First-principles data

With r²SCAN+rVV10, we obtain for SiCl2 on NH-covered TiN(111) (θ = 1 ML NH, next-layer N sites) (1.08 intact molecules per nm²) (remark: an idealized termination) a shortest bond from adsorbate Si to surface N of 1.76 Å, a shortest hydrogen bond (N-H···Cl, from the surface's H to the acceptor) of 2.52 Å and a largest change in Si-Cl bond length on adsorption of 0.134 Å.